Computed values

Compound  Space group  System  experimental value  Method  Remark  Result
stannite-type copper zinc silicon selenide  -  absolute temperature 600 K  -  r²SCAN  -  phonon thermal conductivity along the a axis 2.6 W m-1 K-1; LTC along the b-axis 2.6 W m-1 K-1; lattice thermal conductivity along [001] 2.4 W m-1 K-1
hafnium(IV) sulfide (HfS2)  R-3m  absolute temperature 300 K  -  r2SCAN+rVV10  -  phonon thermal conductivity along the a axis 14 W m-1 K-1; LTC along the b-axis 14 W m-1 K-1; lattice thermal conductivity along [001] 2.0 W m-1 K-1
Ta6S  P-1  absolute temperature 600 K  -  r²SCAN  metallic, and in good metals electrons carry most of the heat; the lattice part leaves out scattering by electrons, so may be too high  phonon thermal conductivity 3.5 W m-1 K-1; isotopically pure lattice thermal conductivity 3.5 W m-1 K-1; phonon thermal conductivity for a grain size of 100 nm 2.5 W m-1 K-1; phonon thermal diffusivity D_ph 1.5 mm²/s; constant-volume heat capacity 2.33 MJ/(m³ K); mode-heat-capacity-weighted average anharmonic linewidth as a percentage of frequency 1.7
AlFeMgO4  P4122  absolute temperature 600 K  -  r2SCAN+U  -  phonon thermal conductivity along the a axis 8.9 W m-1 K-1; LTC along the b-axis 8.9 W m-1 K-1; lattice thermal conductivity along [001] 10 W m-1 K-1
Fe3Ba2O8  P-1  absolute temperature 300 K  -  r2SCAN+U  -  phonon thermal conductivity along the a axis 3.3 W m-1 K-1; LTC along the b-axis 3.6 W m-1 K-1; lattice thermal conductivity along [001] 2.6 W m-1 K-1
AlScCu2O4  P-3m1  absolute temperature 300 K  -  r²SCAN  -  phonon thermal conductivity 18 W m-1 K-1; isotopically pure lattice thermal conductivity 18 W m-1 K-1; phonon thermal conductivity for a grain size of 100 nm 11 W m-1 K-1; phonon thermal diffusivity D_ph 6.5 mm²/s; constant-volume heat capacity 2.77 MJ/(m³ K); mode-heat-capacity-weighted average anharmonic linewidth as a percentage of frequency 2.0
Cd3Zn2TeSe4  Imm2  at 300 K  -  r2SCAN+rVV10  -  phonon thermal conductivity along the a axis 3.4 W m-1 K-1; LTC along the b-axis 2.5 W m-1 K-1; lattice thermal conductivity along [001] 2.8 W m-1 K-1
barium trisulfide (BaS3)  P21212  absolute temperature 300 K  -  r2SCAN+rVV10  -  phonon thermal conductivity 0.97 W m-1 K-1; isotopically pure lattice thermal conductivity 0.97 W m-1 K-1; phonon thermal conductivity for a grain size of 100 nm 0.79 W m-1 K-1; phonon thermal diffusivity D_ph 0.68 mm²/s; constant-volume heat capacity 1.43 MJ/(m³ K); mode-heat-capacity-weighted average anharmonic linewidth as a percentage of frequency 5.2
Ni3Ag4Sb2O10  C2/m  absolute temperature 300 K  -  r2SCAN+U  -  phonon thermal conductivity along the a axis 11 W m-1 K-1; LTC along the b-axis 10 W m-1 K-1; lattice thermal conductivity along [001] 19 W m-1 K-1
terbium(III) phosphate (TbPO4)  I41/amd  absolute temperature 600 K  -  r²SCAN  -  phonon thermal conductivity 7.6 W m-1 K-1; isotopically pure lattice thermal conductivity 7.6 W m-1 K-1; phonon thermal conductivity for a grain size of 100 nm 5.3 W m-1 K-1; phonon thermal diffusivity D_ph 2.6 mm²/s; constant-volume heat capacity 2.98 MJ/(m³ K); mode-heat-capacity-weighted average anharmonic linewidth as a percentage of frequency 2.2
Ru2GaSr6O12  C2/m  absolute temperature 600 K  -  r²SCAN  metallic, and in good metals electrons carry most of the heat; the lattice part leaves out scattering by electrons, so may be too high  phonon thermal conductivity 1.9 W m-1 K-1; isotopically pure lattice thermal conductivity 1.9 W m-1 K-1; phonon thermal conductivity for a grain size of 100 nm 1.7 W m-1 K-1; phonon thermal diffusivity D_ph 0.67 mm²/s; constant-volume heat capacity 2.88 MJ/(m³ K); mode-heat-capacity-weighted average anharmonic linewidth as a percentage of frequency 7.5
titanium aluminium carbide 312 MAX phase  -  absolute temperature 600 K  -  r²SCAN  metallic, and in good metals electrons carry most of the heat; by r2SCAN, their part is 43 W/(m K) at 300 K; the lattice part leaves out scattering by electrons, so may be too high  phonon thermal conductivity along the a axis 19 W m-1 K-1; LTC along the b-axis 19 W m-1 K-1; lattice thermal conductivity along [001] 8.3 W m-1 K-1
rock-salt ScN  Fm-3m  at 300 K  thermal conductivity = 27.9 W/(m K) (cubic)  r²SCAN  -  phonon thermal conductivity 39 W m-1 K-1; isotopically pure lattice thermal conductivity 39 W m-1 K-1; phonon thermal conductivity for a grain size of 100 nm 23 W m-1 K-1; phonon thermal diffusivity D_ph 14 mm²/s; constant-volume heat capacity 2.75 MJ/(m³ K); mode-heat-capacity-weighted average anharmonic linewidth as a percentage of frequency 1.3
Nd2Be2SiO7  P-421m  at 600 K  -  r²SCAN  -  phonon thermal conductivity along the a axis 4.4 W m-1 K-1; LTC along the b-axis 4.4 W m-1 K-1; lattice thermal conductivity along [001] 4.2 W m-1 K-1
WY6O12  R-3  absolute temperature 600 K  -  r²SCAN  -  phonon thermal conductivity along the a axis 2.4 W m-1 K-1; LTC along the b-axis 2.4 W m-1 K-1; lattice thermal conductivity along [001] 2.9 W m-1 K-1
PtS  P42/m  at 300 K  -  r²SCAN  -  phonon thermal conductivity along the a axis 33 W m-1 K-1; LTC along the b-axis 33 W m-1 K-1; lattice thermal conductivity along [001] 31 W m-1 K-1